Within HSE06 on r²SCAN geometries, an O atom (bonded to 2 In and 2 Zn; 2.54 Å from the defect) at interstitial H (charge +1; as a hydroxyl; nearest metals Zn at 2.5 Å, Zn at 2.5 Å, In at 2.6 Å, Zn at 2.7 Å and Ga at 3.1 Å) in amorphous form of InGaZnO₄ (remark: such values missed their lab check; a learned potential made the glass; includes a lasting rearrangement of the glass) is found to have a ¹⁷O C_Q of 1.96 MHz.